Computed values

We ran DFT-r2SCAN on Al3Ca2Rh (space group R-3m) and found that its nearest neighbours (Rh–Al) is 2.74 Å and its nearest neighbours (Ca–Al) is 3.19 Å.
We ran DFT-r2SCAN on CaYIrAg (space group P4mm) and found that its nearest neighbours (Y–Ir) is 2.87 Å, its nearest neighbours (Ca–Ir) is 3.05 Å and its nearest neighbours (Y–Ag) is 3.16 Å.
When Al3C3Gd (space group P63/mmc) is calculated with DFT-r2SCAN, the nearest neighbours (Al–C) is 1.98 Å and the nearest neighbours (Gd–C) is 2.58 Å.
When ClEuMoO4 (space group P-1) is calculated with DFT-r2SCAN, the nearest neighbours (Mo–O) is 1.75 Å, the nearest neighbours (Eu–O) is 2.34 Å and the nearest neighbours (Eu–Cl) is 2.79 Å.
When C10H7F3O3 (space group P-1) is calculated with r2SCAN+rVV10, the nearest neighbours (H–O) is 0.99 Å, the nearest neighbours (C–H) is 1.08 Å, the nearest neighbours (C–O) is 1.23 Å, the nearest neighbours (C–F) is 1.34 Å and the nearest neighbours (C–C) is 1.38 Å.
We ran DFT-r2SCAN on Ti2PdAu (space group P4/mmm) and found that its nearest neighbours (Ti–Pd) is 2.78 Å and its nearest neighbours (Ti–Au) is 2.87 Å.
When Ga2Ir2La (space group I4/mmm) is calculated with DFT-r2SCAN, the nearest neighbours (Ir–Ga) is 2.48 Å and the nearest neighbours (La–Ga) is 3.32 Å.
We ran DFT-r2SCAN on CeCs3F9Rb2 (space group P-3m1) and found that its nearest neighbours (Ce–F) is 2.16 Å, its nearest neighbours (Rb–F) is 2.67 Å and its nearest neighbours (Cs–F) is 2.87 Å.
We ran DFT-r2SCAN on NiScSi2Zr (space group C2/m) and found that its nearest neighbours (Ni–Si) is 2.27 Å, its nearest neighbours (Sc–Si) is 2.71 Å and its nearest neighbours (Zr–Si) is 2.78 Å.
We ran DFT-r2SCAN on Cr5Rh (space group Cmmm) and found that its nearest neighbours (Cr–Cr) is 2.57 Å and its nearest neighbours (Cr–Rh) is 2.59 Å.
When Sr2NiCuSn4 (space group Amm2) is calculated with DFT-r2SCAN, the nearest neighbours (Ni–Sn) is 2.53 Å, the nearest neighbours (Cu–Sn) is 2.56 Å, the nearest neighbours (Sr–Sn) is 3.43 Å and the nearest neighbours (Sr–Cu) is 3.46 Å.
We ran DFT-r2SCAN on LiZn2InS4 (space group I-42m) and found that its nearest neighbours (Zn–S) is 2.35 Å, its nearest neighbours (Li–S) is 2.39 Å and its nearest neighbours (In–S) is 2.47 Å.